Simulation summary

Ag1 O1 Rb1 in P4/nmm, in the unit cell of RbKO
functional: DFT-PBEsol
remark: doubtful
m$_h$* (harmonic average over directions): 2.863 m₀

CdSnSiGeO7 in P1, -1.2% uniaxial strain along [010]
functional: DFT-r2SCAN
remark: doubtful
m$_h$* (harmonic average over directions): 2.170 m₀

Bi1 H1 N1 Na1 in R3m
functional: vdW-DF
m$_h$* (harmonic average over directions): 0.562 m₀

ordered Mg$_{0.875}$Zn$_{0.125}$O in P2/m, at 1.5 GPa
functional: DFT-PBE
m$_h$* (harmonic average over directions): 2.485 m₀